Simulation summary

PBEsol predicts that Sb1 Sc2 Se1 in No. 166 has an E_f of -1.33 eV per atom.
rev-vdW-DF2 predicts that Ru3 Se4 in No. 166 has an E_f of 0.06 eV per atom.